Calculated properties

* amorphous InGaZnO4 generated with a cooling rate of 3 K/ps, O atom (bonded to 1 In, 1 Ga and 1 Zn; to 1 In, 1 Ga and 2 Zn without the defect; 2.36 Å from the defect) at an O vacancy holding two H (charge 0; as two H on metals; the missing O was bonded to 1 In, 1 Ga and 2 Zn; nearest metals Ga at 1.9 Å, Zn at 2.2 Å, In at 2.4 Å, Zn at 2.5 Å and Ga at 3.5 Å): LAK on r2SCAN geometries (remark: such values missed their lab check; a learned potential made the glass) quadrupole coupling C_Q of ¹⁷O -2.57 MHz